Compound; System; Theory; Remark; Result
amorphous HfO2 with 6.7 OH/nm²; "HfCl4 adsorbed on a full inhibitor layer of hexafluoroacetylacetone (enol) (bound by Hhfac + OH* → C5HO2F6* + H2O; 2.5 per nm²), less one molecule per cell,, 1.19 nm² periodic slab model"; transition-state theory on HSE06-D3(BJ)//r2SCAN+rVV10; "not checked against measurements; one patch of a glass that a learned potential made; the reference layer relaxed to a lower form; with estimated vibrations"; "Arrhenius E_des for intact molecular desorption at 250 °C 1.61 eV; 150 °C rate constant for desorption as the intact molecule, as log10(k/s⁻¹) -2.1; 250 °C rate constant for desorption as the intact molecule, as log10(k/s⁻¹) 1.6; 350 °C rate constant for desorption as the intact molecule, as log10(k/s⁻¹) 4.1"
clean (110) facet of W; "tris(dimethylamino)silane adsorbed on a full inhibitor layer of aniline (bound by aniline → C6H6N* + ½ H2; 2.7 per nm²), less one molecule per cell,, 1.48 nm² periodic slab model"; transition-state theory on r2SCAN+rVV10; "not checked against measurements; with estimated vibrations"; "Arrhenius E_des for intact molecular desorption at 250 °C 1.00 eV; log10 of the pre-exponential factor for molecular desorption in s⁻¹ at 250 °C 18.3; 150 °C rate constant for desorption as the intact molecule, as log10(k/s⁻¹) 6.5; 250 °C rate constant for desorption as the intact molecule, as log10(k/s⁻¹) 8.7; 350 °C rate constant for desorption as the intact molecule, as log10(k/s⁻¹) 10.3"
OCH3-terminated α-cristobalite SiO2(101) (4.9 OCH3/nm²); MoCl5 adsorbed, 1.63 nm² periodic slab model; transition-state theory on optB88-vdW//r2SCAN+rVV10; not checked against measurements; "Arrhenius E_des for intact molecular desorption at 250 °C 0.78 eV; 150 °C rate constant for desorption as the intact molecule, as log10(k/s⁻¹) 8.4; 250 °C rate constant for desorption as the intact molecule, as log10(k/s⁻¹) 10.2; 350 °C rate constant for desorption as the intact molecule, as log10(k/s⁻¹) 11.4; 450 °C rate constant for desorption as the intact molecule, as log10(k/s⁻¹) 12.2"